Simulation summary

* Mo₂WS₂Se₄ [Cm]: HSE06+D3(BJ) theoretical bandgap 1.24 eV
* Ba₃MgO₄ (barium magnesium oxide) [Pm3̄m]: vdW-DF2 theoretical bandgap 0.38 eV
* Cd₄Mg₂S₃Se₃ [P3m1], +2% biaxial strain in the (0001) plane: PBEsol+D3(BJ) theoretical bandgap 1.03 eV
* HfMo₃N₄ (hafnium molybdenum nitride) [Pm3̄m]: HISS theoretical bandgap 0.00 eV